Within transition-state theory on PBEsol with r2SCAN+rVV10's prefactor, a single Co adatom at an A step (with a square microfacet) of Au(111) (remark: the same calculation in r2SCAN+rVV10 missed its lab check on barriers) is found to have a hopping rate per path for step descent at 25 °C of 4000 s⁻¹, a hopping rate per path for step descent at 100 °C of 240000 s⁻¹, a hopping rate per path for step descent at 250 °C of 2.6e+07 s⁻¹ and a hopping rate per path for step descent at 400 °C of 3.5e+08 s⁻¹. Within transition-state theory on PBEsol with r2SCAN+rVV10's prefactor, a lone Al adatom at a square-microfaceted A step on Zn(0001) (remark: the same calculation in r2SCAN+rVV10 missed its lab check on barriers; the adatom is metastable, as it's lower once it enters or rearranges the surface) is found to have a hopping rate per path for step descent at 25 °C of 1.4e+10 s⁻¹ and a hopping rate per path for step descent at 100 °C of 3.8e+10 s⁻¹. a lone Sb adatom at a square-microfaceted A step on Pt(111) was studied in transition-state theory on PBEsol (remark: the same calculation in r2SCAN+rVV10 missed its lab check on barriers), where its hopping rate per path for step descent at 25 °C equals 91 s⁻¹, its hopping rate per path for step descent at 100 °C equals 11000 s⁻¹, its hopping rate per path for step descent at 250 °C equals 2.6e+06 s⁻¹ and its hopping rate per path for step descent at 400 °C equals 5.5e+07 s⁻¹. a lone Pd adatom at a square-microfaceted A step on Al(111) was studied in transition-state theory on RPBE with r2SCAN+rVV10's prefactor (remark: the same calculation in r2SCAN+rVV10 missed its lab check on barriers; the adatom is metastable, as it's lower once it enters or rearranges the surface), where its hopping rate per path for step descent at 25 °C equals 520 s⁻¹, its hopping rate per path for step descent at 100 °C equals 47000 s⁻¹, its hopping rate per path for step descent at 250 °C equals 7.9e+06 s⁻¹ and its hopping rate per path for step descent at 400 °C equals 1.4e+08 s⁻¹. Within transition-state theory on r2SCAN+rVV10 with PBEsol's prefactor, a lone Hf adatom at a square-microfaceted A step on Rh(111) (remark: this method missed its lab check on barriers; the slab's magnetism may be an artefact) is found to have a hopping rate per path for step descent at 25 °C of 5.1e-05 s⁻¹, a hopping rate per path for step descent at 100 °C of 0.11 s⁻¹, a hopping rate per path for step descent at 250 °C of 650 s⁻¹ and a hopping rate per path for step descent at 400 °C of 82000 s⁻¹. a single Pt adatom at a B step (with a triangular microfacet) of Ti(0001) was studied in transition-state theory on r2SCAN+rVV10 with PBEsol's prefactor (remark: this method missed its lab check on barriers), where its hopping rate per path for step descent at 25 °C equals 1.1e-11 s⁻¹, its hopping rate per path for step descent at 100 °C equals 5.2e-07 s⁻¹, its hopping rate per path for step descent at 250 °C equals 0.11 s⁻¹ and its hopping rate per path for step descent at 400 °C equals 99 s⁻¹. a lone Sn adatom at a square-microfaceted A step on Pd(111) was studied in transition-state theory on RPBE with PBEsol's prefactor (remark: the same calculation in r2SCAN+rVV10 missed its lab check on barriers; the slab's magnetism may be an artefact), where its hopping rate per path for step descent at 25 °C equals 960 s⁻¹, its hopping rate per path for step descent at 100 °C equals 69000 s⁻¹, its hopping rate per path for step descent at 250 °C equals 8.9e+06 s⁻¹ and its hopping rate per path for step descent at 400 °C equals 1.3e+08 s⁻¹. Within transition-state theory on RPBE, a single Pt adatom at a close-packed step of Ni(100) (remark: the same calculation in r2SCAN+rVV10 missed its lab check on barriers; the search for paths was incomplete; a saddle lies slightly off the traced path) is found to have a hopping rate per path for step descent at 25 °C of 3.3e-08 s⁻¹, a hopping rate per path for step descent at 100 °C of 0.00032 s⁻¹, a hopping rate per path for step descent at 250 °C of 11 s⁻¹ and a hopping rate per path for step descent at 400 °C of 3700 s⁻¹.